With r²SCAN, we obtain for MgCsSbBr₆ [P312, #149] (remark: doubtful) an electron effective mass m* of 1.21 mₑ.
With rMGGAC, we obtain for SrZnSi2N4 [I-4] an electron effective mass m* of 0.36 mₑ.
Calculations on V₃TaZn₆O₁₆ [Cm, #8] with PBEsol (remark: doubtful) yield an electron effective mass m* of 3.88 mₑ.
With PBEsol, we obtain for NaBiSSe [R3m] an electron effective mass m* of 0.19 mₑ.
Calculations on Zn₃CdS₃Se [P3m1, #156] with PBEsol yield an electron effective mass m* of 0.14 mₑ.
Calculations on Hg₄Mg₂Te₃Se₃ [P1, #1] with HLE17 yield an electron effective mass m* of 0.09 mₑ.
Calculations on AlGaB₂N₄ [Amm2, #38] with PBEsol yield an electron effective mass m* of 0.50 mₑ.
With r²SCAN, we obtain for MgZn5Te6 [P3m1] an electron effective mass m* of 0.13 mₑ.
With PBEsol, we obtain for NbLu₂KO₆ [C2/m, #12] (remark: doubtful) an electron effective mass m* of 2.60 mₑ.
With r²SCAN+rVV10, we obtain for RhNaK₂F₆ [Fm-3m, #225] an electron effective mass m* of 2.00 mₑ.
With PBEsol, we obtain for Nb₂HfSrO₈ [C2/m, #12] an electron effective mass m* of 0.98 mₑ.
With PBEsol, we obtain for SnCdLi₂TeSe₃ [Cm, #8] an electron effective mass m* of 0.15 mₑ.
Calculations on Zn₂SiO₄ [I-42m, #121] with HSE06 yield an electron effective mass m* of 0.38 mₑ.
Calculations on BeRb₂O₂ [I4/mmm, #139] with LDA yield an electron effective mass m* of 0.42 mₑ.
With MGGAC, we obtain for Al₂Ga₂InN₅ [Imm2, #44] an electron effective mass m* of 0.23 mₑ.
Calculations on YTiNO2 [I212121] with WC yield an electron effective mass m* of 0.73 mₑ.